When a complex of a beryllium atom occupying a gallium lattice site and a tin atom occupying a gallium lattice site in gallium nitride (GaN) (charge 0, atom: Be with 4 N at 1.79 to 1.86 Å, part of the defect) is calculated with r2SCAN ΔSCF (remark: such values missed their lab check, which had only other elements; functionals differ on Be's initial-state shifts), the initial-state contribution to the Be 1s core-level shift relative to substitutional Be on the Ga site in charge state -1 is 0.43 eV and the final-state component of the Be 1s CLS (vs. Be_Ga with q = -1) is 0.02 eV.